DFT results

| formula | symmetry | system | method | remark | effective mass of electrons [m0] | expt. |
|---|---|---|---|---|---|---|
| CaAl$_{2}$HfO$_{6}$ | Imm2, no. 44 | +2.4% uniaxial deformation along [100] | WC | - | 1.07 | - |
| ordered SrHf$_{0.5}$Zr$_{0.5}$O$_{3}$ | P4/mmm, no. 123 | - | LAK | - | 0.53 | - |
| ordered Si$_{0.5}$Ge$_{0.5}$ | I$\bar{4}$m2, no. 119 | -2.4% biaxial strain parallel to (001), zero out-of-plane strain | GLLB-SC | - | 0.26 | - |
| BiSb$_{3}$Pb$_{4}$O$_{14}$ | R$\bar{3}$m, no. 166 | - | DFT-PBE | - | 1.48 | - |
| antiperovskite Ca3NBi | Pm-3m | - | DFT (LDA) | doubtful: the gap is so narrow that the bands may be inverted | 0.11 | - |
| SiO2 | P6222 | - | PBE+D3(BJ) | - | 0.53 | SiO2 (amorphous): electron mass 0.5 m_e (film, tunnelling effective mass, thermally grown thin oxide, Fowler-Nordheim tunnelling) |
| NaY$_{2}$CuS$_{4}$ | Cmcm, no. 63 | - | r2SCAN+rVV10 | - | 0.74 | - |
| cubic Mg$_{2}$Sn | - | under an applied pressure of 3 GPa | DFT (r2SCAN) | doubtful: the gap is so narrow that the bands may be inverted | 0.23 | Mg2Sn (antifluorite, Fm-3m) at ambient pressure: electron mass 0.37 m_e (density-of-states) |
| Mg$_{5}$ZnO$_{6}$ | C2/m, no. 12 | ε$_{biax}$ = -1% in the (001) plane | DFT-PBE | - | 0.33 | - |
| Pb2ZrSnO6 | Pmm2 | +1.2% biaxial strain in the (010) plane | DFT-PBEsol | doubtful | 0.48 | - |
| R-Nb$_{2}$O$_{5}$ | - | +2% [100] uniaxial strain, lateral dimensions fixed | DFT-PBE | - | 0.58 | Nb2O5 (α): electron mass 4 m_e (oxygen-deficient, n-type, Seebeck effect) |
| Ga$_{5}$Al$_{2}$PAs$_{6}$ | R3m, no. 160 | - | RPBE | - | 0.07 | - |
| cubic BAs | - | shear strain of +2.25% between the [110] and [001] directions | GFN1-xTB (tight binding) | doubtful | 0.35 | - |
| HfSnGe$_{2}$O$_{8}$ | Cmm2, no. 35 | +2.4% biaxial strain parallel to (010), zero out-of-plane strain | DFT (LDA) | - | 0.23 | - |
| ordered Sc$_{0.5}$In$_{0.125}$Al$_{0.25}$Ga$_{0.125}$N | P2/m, no. 10 | +2% uniaxial deformation along [010] | DFT-PBEsol | - | 0.28 | - |
| AuGaF$_{4}$ | Cmmm, no. 65 | - | PBE+D3(BJ) | - | 0.62 | - |